Pm-3m CsCl(110) on a P-4m2 HgCdTe2(100) [zincblende (110)] substrate | r2SCAN+rVV10 | ideal work of separation (W_sep): 0.216 J m-2 | shortest interfacial contact distance: 2.62 angstrom | interface dipole potential step ΔV: -1.26 eV